Within LDA, a freestanding sheet of rhombohedral Bi2SSeTe (space group R3m) (layer count 1) (remark: doubtful) is found to have a conduction band minimum below the vacuum level of 5.07 eV.

Within LAK, a (110)-cut slab of ordered K0.5Na0.5H (approximately 10 Å thick, {100} in cubic notation, with silver replacing the outermost potassium) is found to have a conduction band minimum below the vacuum level of 2.66 eV.

Within RPBE, a (0001)-cut slab of Y2O3 (yttrium sesquioxide) (film thickness ~10 Å) is found to have a conduction band minimum below the vacuum level of 1.25 eV.

Within PBEsol, the (100) surface of GeSiO4 (space group Pmn21) (8.4 Å film) is found to have a conduction band minimum below the vacuum level of 5.74 eV.

The (100) surface of InAlP2 (space group P-4m2) (14.0 Å film) was studied in LDA, where its conduction band minimum below the vacuum level equals 4.53 eV.

Within PBE0@PBE, the (10-10) surface of PbCdS2 (space group R-3m) (6.9 Å film) is found to have a conduction band minimum below the vacuum level of 3.72 eV.

The (110) surface of Sr2SeS (space group P4/mmm) (9.3 Å film) was studied in PBE, where its conduction band minimum below the vacuum level equals 2.07 eV.

the orthorhombic Cd3SSe2(110) surface (space group Cmc2_1) (film thickness 8.5 Å) was studied in LAK, where its conduction band minimum below the vacuum level equals 4.13 eV.